First-principles data

We ran r2SCAN on HSE06 geometries on the point defect Cu_{Ga} in wurtzite GaN (space group P63mc, No. 186) (charge -1, spin 1/2, about Cs symmetry, nucleus: Ga with 4 N at 1.90 to 1.96 Å, 3.17 Å from the atom with the most spin, mean of 2 alike) and found that its ⁶⁹Ga nuclear quadrupole coupling eQV_zz/h is -14.9 MHz and its spin-up minus spin-down electron count in the atom's Voronoi cell is -0.001 electrons.